Calculated properties

* Ir2PdGa [P4/mmm]: DFT-r2SCAN cell volume per atom 14.3 Å³/atom
* Sn6SiGe5 [Cm]: DFT-HSE06 cell volume per atom 28.3 Å³/atom
* BaCoCuIr [Cm]: DFT-PBEsol cell volume per atom 20.8 Å³/atom
* N [C222₁], at 3 gigapascals: r2SCAN+D3(BJ) cell volume per atom 15.2 Å³/atom